Within DFT (r2SCAN), the (101) surface of FePd (I41/amd) is found to have a work function of 3.95 eV.
Within r²SCAN+DMFT at 600 K with a fixed double counting, paramagnetic, Nb3Mn3AlSi2 (P-62m, no. 189) (double counting: fixed, bands: r2scan, kelvin: 600) is found to have a PM-state E_gap (DMFT) of 0.0 eV, a largest long-lived local moment of the paramagnet along a single axis from dynamical mean-field theory of 1.04 μ_B and a largest equal-time local moment ⟨m_z²⟩^(1/2) from dynamical mean-field theory (DMFT) of 2.24 μ_B.